Calculated properties

| Crystal | Symmetry | Functional | Intrinsic electrical conductivity divided by the relaxation time at 600 K [×10¹⁸ per Ω m s] | Intrinsic electrical conductivity divided by the relaxation time at 900 K [×10¹⁸ per Ω m s] |
|---|---|---|---|---|
| Mo₂S₂Se₄W | No. 156 | HSE06 with spin–orbit coupling | 0.00011 | 0.0076 |